{"compound": "TaPd2", "space_group": "Immm", "system": "Bi substituting for Ta, 1 in 9", "method": "LDA", "density of states within about 0.4 eV of the Fermi energy [states/eV per atom]": 0.629}
{"compound": "RbNaPtAs2", "space_group": "Cmcm", "system": "Si on the As site, sublattice concentration 1/16", "method": "HSE", "substitution energy [eV]": 1.19}
{"compound": "Pt2NiAg", "space_group": "P4/mmm", "method": "r²SCAN", "magnetic moment per atom [Bohr magnetons per atom]": 0.40}
{"compound": "RuPt", "space_group": "P4/nmm", "system": "neutral missing Pt atom, 36-atom supercell", "method": "r²SCAN+SOC", "density of states within about 0.4 eV of the Fermi energy [states/eV per atom]": 0.945}
{"compound": "MgHf5N6 (010)", "space_group": "C2/m", "system": "slab thickness = 14.2 Å", "method": "r²SCAN", "calculated band gap [eV]": 0.00}
{"compound": "Hf3ZrCo4", "space_group": "R-3m", "system": "neutral Hf vacancy (site 1 of 2), 32-atom cell, from the pure elements", "method": "PET-OMat-S (machine-learned potential)", "formation energy E_f [eV]": 2.30}
{"compound": "Fe3B7O13Cl", "space_group": "R3c", "system": "neutral B vacancy (site 3 of 3), 48-atom cell", "method": "r²SCAN+rVV10", "net spin magnetisation per cell [μB]": 27, "largest atomic spin magnetic moment [μB]": 3.712}
{"compound": "V5B2Ge", "space_group": "I4/mcm", "system": "neutral missing vanadium atom (14-fold site), vs. pure elements, 32 atoms/cell", "method": "HSE", "remark": "doubtful: it includes the strain energy of another functional's geometry", "formation energy E_f [eV]": 3.93}
{"compound": "InGa4AlP6", "space_group": "Pmm2", "method": "r²SCAN", "calculated largest gap near EF [eV]": 1.782, "calculated E_gap (HOMO-LUMO) [eV]": 1.782}
{"compound": "PtV2S6", "space_group": "C2/m", "system": "2D form, layer number N = 1", "method": "PBEsol+DMFT", "calculated band gap [eV]": 0.00}
{"compound": "Ru3Ni (11-20)", "space_group": "P-6m2", "system": "slab thickness = 4.0 Å", "method": "r²SCAN", "workfunction [eV]": 4.40}
{"compound": "InSn", "space_group": "P-6m2", "method": "rVV10", "remark": "doubtful: it includes the strain energy of another functional's geometry", "E_form [eV atom⁻¹]": 0.07}
{"compound": "L10 VPt (110)", "system": "slab thickness = 5.7 Å", "method": "HSE", "calculated band gap [eV]": 0.00}
{"compound": "YbNi2Si2", "space_group": "I4/mmm", "system": "neutral missing Si atom, vs. pure elements, 25 atoms/cell", "method": "BEEF-vdW", "remark": "doubtful: it includes the strain energy of another functional's geometry", "formation energy E_f [eV]": 2.32}
{"compound": "PdGa3", "system": "film with its surfaces parallel to the (100) planes, roughly 8 Å in thickness, outermost Ga sites occupied by Cd", "method": "r²SCAN", "density of states within about 0.2 eV of the Fermi energy [states/eV per atom]": 0.395}
{"compound": "PrRh3B2", "space_group": "P6/mmm", "method": "GGA-PBEsol", "density of states within about 0.4 eV of the Fermi energy [states/eV per atom]": 1.361, "spin polarisation in the vicinity of the Fermi level [%]": 69.75, "largest atomic spin magnetic moment [μB]": 1.873}
{"compound": "Ga6PSb5", "space_group": "P3m1", "system": "Se on the Sb site (site 4 of 5), sublattice concentration 1/15", "method": "r²SCAN", "unit cell dimension a [Å]": 4.241, "lattice parameter c [Å]": 20.99, "avg. dopant–NN distance (4 neighbors) [Å]": 2.599, "lattice volume change on a per-atom basis [%]": -0.429}
{"compound": "Al2BP2As (11-20)", "space_group": "P3m1", "system": "slab thickness = 9.2 Å", "method": "HSE", "conduction band minimum below the vacuum level [eV]": 4.38}
{"compound": "Co7Ge3Si", "space_group": "P3m1", "system": "Ni on the Co site (next to 6 Co, 2 Ge and 3 Si), sublattice concentration 1/21", "method": "GGA-PBEsol", "density of states within about 0.4 eV of the Fermi energy [states/eV per atom]": 1.126, "spin polarisation in the vicinity of the Fermi level [%]": -25.00, "largest atomic spin magnetic moment [μB]": 0.988}
{"compound": "Sr3Fe2SnO9", "space_group": "P-3", "system": "neutral missing Sr atom (site 2 of 2), 45-atom supercell", "method": "r²SCAN", "density of states within about 0.4 eV of the Fermi energy [states/eV per atom]": 0.187, "net spin magnetisation per cell [μB]": 22.01, "largest atomic spin magnetic moment [μB]": 3.505}
{"compound": "Sc6SeS5", "space_group": "C2/m", "method": "HSE", "density of states within about 0.4 eV of the Fermi energy [states/eV per atom]": 0.405}
{"compound": "SrTcO3 (100)", "space_group": "C2/m", "system": "slab thickness = 12.2 Å", "method": "r²SCAN", "E_surf [J/m^2]": 0.52}
{"compound": "Sn3Si5C3Ge5", "space_group": "Pm", "system": "Sb on the Ge site (site 1 of 5), sublattice concentration 1/10", "method": "r²SCAN", "unit cell dimension a [Å]": 6.607, "unit-cell parameter b [Å]": 3.801, "lattice parameter c [Å]": 12.63, "avg. dopant–NN distance (4 neighbors) [Å]": 2.520, "lattice volume change on a per-atom basis [%]": 1.761}
{"compound": "RbClF (100)", "space_group": "I4/mmm", "system": "slab thickness = 7.9 Å", "method": "GGA-PBEsol", "calculated smallest valence-to-conduction band gap at the same k-point [eV]": 1.957}